Calculated properties

Within r2SCAN, a (10-10)-oriented GaZn₂Pt surface in P6₃/mmc (terminated by half a layer of Ga, with PtZn₂ beneath) is found to have a work function of 4.28 eV.
Within r2SCAN, a (010)-oriented Sc₃CS₂ surface in Immm (Sc₃CS₂-terminated, with Sc₃CS₂ beneath) is found to have a work function of 2.87 eV.
Within r2SCAN, the (100) surface of Zr4N3 in I4/mmm (ending in Zr4N3 over Zr4N3) is found to have a work function of 2.70 eV.
a (0001)-oriented Ni₂ZrLaGe₂ surface in P-3m1 (Ge-terminated, with Ni beneath) was studied in r2SCAN, where its work function equals 4.96 eV.
The (110) surface of Sc7Ga3N2 in Cmmm (ending in half a plane of Ga over Sc and ScN) was studied in r2SCAN, where its work function equals 3.35 eV.
The (100) surface of Pd2TiIn in Fm-3m (ending in 2 Pd over TiIn) was studied in r2SCAN, where its work function equals 4.55 eV.
a (10-11)-oriented ZnIr₃Sc₄ surface in R-3m (Sc-terminated, with Ir, Sc, Ir, Sc and Ir beneath) was studied in r2SCAN, where its work function equals 3.06 eV.
Within r2SCAN, a (001)-oriented L10 PdMn surface in P4/mmm (terminated by half a layer of Mn, with Pd beneath) is found to have a work function of 3.85 eV.